Calculated properties

According to HSE06, Sb substituting for Si (Sb_Si) in diiron silicide (space group P-3m1) (1 in 12) (remark: doubtful: it includes the strain energy of another functional's geometry) has a substitution energy of 1.47 eV.

According to MACE-MPA-0 (machine-learned potential), W substituting for Pd (W_Pd) in delta-Pd2Al3 (1 in 18) has a substitution energy of 2.86 eV.

According to rev-vdW-DF2, As substituting for Te (site 1 of 2) in NbW3Se6Te2 (space group P3m1) (1 in 6) (remark: doubtful: it includes the strain energy of another functional's geometry) has a substitution energy of 0.45 eV.

At the r2SCAN+SOC level, Sc substituting for Pt (Sc_Pt) (next to 3 Pt and 3 Te) in mitrofanovite Pt3Te4 (1 in 12) (remark: doubtful: it includes the strain energy of another functional's geometry) shows a substitution energy of -1.27 eV.

According to r2SCAN, Ga substituting for Sn (Ga_Sn) in CaSnF6 (space group Fm-3m) (1 in 4) has a substitution energy of 3.46 eV.

According to LDA, Al substituting for Si (Al_Si) in BaCuSi2P3 (space group P21/m) (1 in 8) (remark: doubtful: it includes the strain energy of another functional's geometry) has a substitution energy of 0.14 eV.

At the r2SCAN+SOC level, vanadium substituting for Zr (8-fold site) in Zr5Ga3 (space group P63/mcm) (1 in 20) (remark: doubtful: it includes the strain energy of another functional's geometry) shows a substitution energy of 0.57 eV.

According to PET-OMat-S (machine-learned potential), Se substituting for Si in thortveitite (Sc2Si2O7) (space group C2/m) (1 in 8) has a substitution energy of 7.94 eV.

According to vdW-DF, Ni substituting for Pd (Ni_Pd) (4-fold site) in BaPd2P2 (space group Cmme) (1 in 12) (remark: doubtful: it includes the strain energy of another functional's geometry) has a substitution energy of 0.35 eV.

According to PBEsol, Cd substituting for Au (site 1 of 3) in Ni3Au5 (space group Cmmm) (1 in 20) has a substitution energy of -0.54 eV.

At the PBEsol level, Ru substituting for Pt (Ru_Pt) in B20 PtAl (space group P213) (1 in 16) shows a substitution energy of 1.42 eV.

According to HSE06, Ta substituting for Nb (Ta_Nb) (site 2 of 5) in Nb14MoIn (space group P4/mmm) (1 in 28) has a substitution energy of 0.02 eV.

According to PET-MAD-S 1.6 (machine-learned potential), Al substituting for Si in W2Si (space group Fddd) (1 in 12) has a substitution energy of 0.62 eV.

According to HSE06, Mo substituting for W (Mo_W) (site 2 of 2) in TaNbW2Se8 (space group P3m1) (1 in 8) (remark: doubtful: it includes the strain energy of another functional's geometry) has a substitution energy of -0.43 eV.

According to HSE06, In substituting for Al in NaMg2AlS4 (space group I-42m) (1 in 8) has a substitution energy of 1.55 eV.

At the r2SCAN level, Co substituting for Ni in Y2NiZn (space group Fm-3m) (1 in 8) shows a substitution energy of 0.67 eV.